compound	system	method	remark	alloy formation energy referenced to the corresponding SnO and GeO sheets [meV/atom]
Sn3GeO4	nanosheet	PBEsol	doubtful: the cell and its end members may not have kept one structure	-1.219